Si–Ge bond scission in aqueous Si(GeH3)(OH)2-GeH3, a molecular model of SiGe, by H2O with the aid of H3PO4, associative pathway, 3 additional explicit waters, etchant concentration 1 mol/L / r²SCAN-D4/SMD//B3LYP-D4 (remark: this method missed its lab check) / relative Gibbs energy of the pre-reactive complex (25 °C, separated reactants as zero) 13.0 kJ/mol / free energy of the Si–O bond-forming transition state TS1 relative to the isolated reactants at 25 °C 64.4 kJ/mol / G_rel of the 1st intermediate (adduct, T = 25 °C, referenced to separated reactants) 60.8 kJ/mol / ΔG(TS2, Si–Ge cleavage + H transfer) vs. separated reactants at 25 °C 74.9 kJ/mol / Gibbs free energy change at 25 °C from the separated reactants to the second intermediate, with the bond broken and a new group bonded to the central atom 53.6 kJ/mol / free energy at 25 °C of the third activated complex (2 hydrogen transfers) with the separated reactants taken as zero 49.3 kJ/mol
SiCl2⁻ formation by electron attachment to gas-phase SiCl2I with loss of a neutral iodine atom / PBE0-D3(BJ)//ωB97X-D3(BJ) (remark: not checked against measurements) / thermochemical threshold at 0 K 0.32 eV
Al (aluminum) in #225, free-standing (111) slab, 0.69 nm thick,, 3 layers of atoms, upper face decorated with ordered nitrogen adatoms at an areal density of 7.3 nm⁻² / RPBE on rescaled r²SCAN geometries / DOS(EF) normalised by the number of atoms in the conductor 0.392 states/(eV atom)
bare Ru(0001), reaction [C2H3O2]* + Hf(OtBu)4 → OtBu* + [C2H3O2]Hf(OtBu)3* (Hf(OtBu)4 = tetrakis(tert-butoxo)hafnium) at a full inhibitor layer of acetic acid (bound by AcOH → C2H3O2* + ½ H2; 7.6 per nm²), less one molecule per cell,, 1.57 nm² cell / optB88-vdW//r²SCAN+rVV10 (remark: not checked against measurements; from a constrained structure, not a true saddle; its electronic state is in doubt) / apparent barrier (transition state vs. separated reactants) 3.78 eV / reaction barrier from the adsorbed state 4.79 eV
silanol-terminated SiO2 (α-cristobalite, (101) face) with 4.9 single ≡Si–OH sites per nm², C atom (in C8H19N2OW; bonded to N and 3 C; one of 2 alike) of the adsorbed product of the step O-W(NtBu)2(NMe2)* + H2O → O-W(NtBu)2(OH)* + HNMe2 (earlier: W(NtBu)2(NMe2)2 binds at O-H and loses NMe2 as HNMe2), areal coverage of 0.61 per square nanometer / r²SCAN ΔSCF on r²SCAN+rVV10 geometries (remark: its lab check passed, but had no case like this; the product may have lower forms) / BE(C 1s) relative to E_vac of the surface prior to adsorption (single-line experimental calibration) 291.15 eV
a-InGaZnO (In:Ga:Zn = 1:3:6), O atom (bonded to 1 In and 3 Zn; 3.92 Å from the defect) at interstitial H (charge +1; as a hydroxyl; nearest metals Ga at 2.4 Å, Zn at 2.4 Å, Zn at 2.6 Å, Ga at 3.2 Å and Zn at 3.4 Å) / DFT (r2SCAN) (remark: such values missed their lab check; a learned potential made the glass) / ¹⁷O quadrupolar coupling constant C_Q 3.45 MHz / quadrupole asymmetry parameter η 0.29
β-ZrF4(100) with one added ZrF4 unit, reaction Zr* + 4 F* + 3 SiCl4(g) → ZrFCl3(g) + 3 SiFCl3(g) at the added Zr atom (originally bonded to 6 F), 1.54 nm² cell / HSE06-D3(BJ)//r²SCAN+rVV10 (remark: r2SCAN+rVV10 missed its lab check on which materials etch) / overall ΔE per removed atom 0.76 eV
anatase TiO2 co-doped with 1 Ga and 1 V on Ti sites per 8 formula units, stress-free P-42m cell, most stable atomic arrangement found, axes from the ideal anatase lattice (a ≤ b), evaluated for a single domain at 0 K with strain clamped / r²SCAN+rVV10 with PBEsol's Born charges and ε∞ (remark: this method missed its lab check) / effective dielectric constant along the b axis over a ±1 MV/cm field range 64.3 / ΔPb from 0 to 1 MV/cm (E ∥ b) 5.61 μC/cm² / ESD at 1 MV/cm along b 2.71 J/cm³
amorphous indium-gallium oxide (1:2 In:Ga), Ga atom (bonded to 5 O at 1.82 to 2.03 Å), sample 1, generated by quenching, no defect introduced / r²SCAN with semicore states (remark: such values missed their lab check; a learned potential made the glass) / ⁷¹Ga quadrupolar coupling constant C_Q -38.5 MHz
gas-phase reaction Ti(NMe2)4 + H2 → TiH(NMe2)3 + HNMe2 / transition-state theory on CCSD(T)//PBE0-D3(BJ) (remark: not checked against measurements) / log10 of the pseudo-first-order rate constant in s⁻¹ at 100 Pa of co-reactant and 200 °C -9.1 / log10 of the pseudo-first-order rate constant in s⁻¹ at 100 Pa of co-reactant and 300 °C -6.9 / log10 of the pseudo-first-order rate constant in s⁻¹ at 100 Pa of co-reactant and 400 °C -5.4
bare W(110) surface, reaction MoOCl4 → MoOCl3* + Cl* at a full inhibitor layer of bis(dimethylamino)dimethylsilane (bound by SiMe2(NMe2)2 → SiC4H12N* + C2H6N*; 1.3 per nm²), less one molecule per cell,, A = 1.48 nm², P = 10 Pa / transition-state theory on r²SCAN+rVV10 (remark: not checked against measurements; an upper limit; with estimated vibrations) / log10 of the net turnover frequency in s⁻¹ at 250 °C, neglecting competing reactions 4.2 / log10 of the net turnover frequency in s⁻¹ at 400 °C, neglecting competing reactions 4.1 / log10 of the net turnover frequency in s⁻¹ at 550 °C, neglecting competing reactions 4.1
hydrogenated a-SiCN containing 39 atom % H (Si36N22C28H54 supercell), reaction Si-CH3 + HF → Si-F + CH4 of one molecule with one Si-CH3 bond, minimum over the sampled bonds of this type / r²SCAN on r²SCAN+rVV10 geometries (remark: barely checked against measurements; the glass is a bond-switching model; probably about 0.2 eV too low, to judge by coupled cluster on molecules) / ETS (vs. free gas + empty glass) 1.16 eV